Relaxed structures from a DFT study of CHCC adsorbed on Al-terminated D023-ZrAl3(110)

They can include metastable forms and reference structures, such as a clean host or a free molecule. Learned potentials proposed many of the starting structures, and made any amorphous part.

A slab (Al66C3HZr18), relaxed in rev-vdW-DF2 with the first 48 atoms held:
88
Lattice="12.1265 0 0 -0.2084 12.1247 0 0 0 25" pbc="T T F"
Al 6.063 0 6
Al 0.993 1.01 6
Al 8.05 2.021 6
Al 2.979 3.031 6
Al 10.036 4.042 6
Al 4.966 5.052 6
Al -0.104 6.062 6
Al 6.952 7.073 6
Al 1.882 8.083 6
Al 8.938 9.094 6
Al 3.869 10.104 6
Al 10.925 11.114 6
Al 3.529 0.505 7.417
Zr 10.662 1.439 7.417
Zr 5.437 2.602 7.417
Al 0.444 3.537 7.417
Al 7.502 4.546 7.417
Zr 2.508 5.481 7.417
Zr 9.41 6.644 7.417
Al 4.416 7.579 7.417
Al 11.474 8.588 7.417
Zr 6.481 9.523 7.417
Zr 1.256 10.685 7.417
Al 8.389 11.62 7.417
Al 6.063 0 8.834
Al 0.993 1.01 8.834
Al 8.05 2.021 8.834
Al 2.979 3.031 8.834
Al 10.036 4.042 8.834
Al 4.966 5.052 8.834
Al -0.104 6.062 8.834
Al 6.952 7.073 8.834
Al 1.882 8.083 8.834
Al 8.938 9.094 8.834
Al 3.869 10.104 8.834
Al 10.925 11.114 8.834
Zr 3.451 0.581 10.25
Al 10.584 1.516 10.25
Al 5.515 2.525 10.25
Zr 0.522 3.46 10.25
Zr 7.423 4.623 10.25
Al 2.43 5.558 10.25
Al 9.488 6.567 10.25
Zr 4.495 7.502 10.25
Zr 11.396 8.665 10.25
Al 6.403 9.599 10.25
Al 1.334 10.608 10.25
Zr 8.467 11.543 10.25
Al 8.052 2.019 11.582
Al 10.049 4.043 11.589
Al -0.081 6.076 11.646
Al 1.869 8.06 11.646
Al 3.867 10.091 11.589
Al 5.856 12.122 11.582
Al 0.997 1.019 11.71
Al 2.964 3.015 11.749
Al 4.982 5.067 11.749
Al 6.944 7.069 11.71
Al 8.959 9.103 11.717
Al 10.916 11.094 11.717
Zr 10.648 1.425 13.044
Zr 5.461 2.578 13.039
Zr 2.523 5.466 13.018
Zr 6.495 9.537 13.044
Zr 9.408 6.63 13.058
Zr 1.27 10.687 13.058
Al 0.482 3.473 13.337
Al 4.481 7.542 13.337
Al 11.432 8.629 13.324
Al 3.501 0.537 13.395
Al 7.469 4.573 13.394
Al 8.473 11.538 13.435
Al 6.082 0 14.237
Al 8.05 2.002 14.237
Al 10.029 4.007 14.252
Al 3.903 10.112 14.252
Al 11.943 6.024 14.355
Al 1.919 8.162 14.355
Al 1.005 1.04 14.531
Al 6.922 7.06 14.531
Al 3.002 2.974 14.63
Al 5.025 5.031 14.629
Al 8.977 9.086 14.552
Al 10.933 11.076 14.552
C 3.124 4.877 15.371
C 2.217 5.766 15.617
C 1.243 6.724 15.736
H 0.919 7.041 16.74

A slab (Al66C3HZr18), relaxed in rev-vdW-DF2 with the first 48 atoms held:
88
Lattice="12.1265 0 0 -0.2084 12.1247 0 0 0 25" pbc="T T F"
Al 6.063 0 6
Al 0.993 1.01 6
Al 8.05 2.021 6
Al 2.979 3.031 6
Al 10.036 4.042 6
Al 4.966 5.052 6
Al -0.104 6.062 6
Al 6.952 7.073 6
Al 1.882 8.083 6
Al 8.938 9.094 6
Al 3.869 10.104 6
Al 10.925 11.114 6
Al 3.529 0.505 7.417
Zr 10.662 1.439 7.417
Zr 5.437 2.602 7.417
Al 0.444 3.537 7.417
Al 7.502 4.546 7.417
Zr 2.508 5.481 7.417
Zr 9.41 6.644 7.417
Al 4.416 7.579 7.417
Al 11.474 8.588 7.417
Zr 6.481 9.523 7.417
Zr 1.256 10.685 7.417
Al 8.389 11.62 7.417
Al 6.063 0 8.834
Al 0.993 1.01 8.834
Al 8.05 2.021 8.834
Al 2.979 3.031 8.834
Al 10.036 4.042 8.834
Al 4.966 5.052 8.834
Al -0.104 6.062 8.834
Al 6.952 7.073 8.834
Al 1.882 8.083 8.834
Al 8.938 9.094 8.834
Al 3.869 10.104 8.834
Al 10.925 11.114 8.834
Zr 3.451 0.581 10.25
Al 10.584 1.516 10.25
Al 5.515 2.525 10.25
Zr 0.522 3.46 10.25
Zr 7.423 4.623 10.25
Al 2.43 5.558 10.25
Al 9.488 6.567 10.25
Zr 4.495 7.502 10.25
Zr 11.396 8.665 10.25
Al 6.403 9.599 10.25
Al 1.334 10.608 10.25
Zr 8.467 11.543 10.25
Al 6.056 0.004 11.587
Al 8.054 2.021 11.583
Al 10.035 4.037 11.583
Al 12.018 6.07 11.587
Al 1.89 8.095 11.628
Al 3.856 10.095 11.628
Al 1.017 1.016 11.736
Al 2.973 3.019 11.717
Al 4.975 5.076 11.714
Al 6.929 7.063 11.714
Al 8.951 9.101 11.717
Al 10.92 11.091 11.736
Zr 10.654 1.448 13.04
Zr 5.46 2.627 13.035
Zr 2.49 5.488 13.05
Zr 9.386 6.62 13.035
Zr 6.474 9.541 13.05
Zr 1.277 10.664 13.097
Al 3.497 0.599 13.34
Al 4.454 7.542 13.331
Al 11.38 8.618 13.34
Al 0.479 3.506 13.386
Al 7.422 4.624 13.43
Al 8.421 11.585 13.386
Al 6.086 0.07 14.248
Al 8.06 2.041 14.237
Al 10.017 4.031 14.237
Al 11.953 6.039 14.248
Al 1.781 7.926 14.33
Al 4.024 10.209 14.33
Al 2.993 3.038 14.529
Al 4.966 5.096 14.549
Al 6.909 7.072 14.549
Al 8.932 9.08 14.529
Al 1.042 1.112 14.568
Al 10.825 11.064 14.569
C 2.301 9.659 15.226
C 1.429 10.516 15.653
C 0.463 11.465 15.733
H 0.102 11.822 16.708
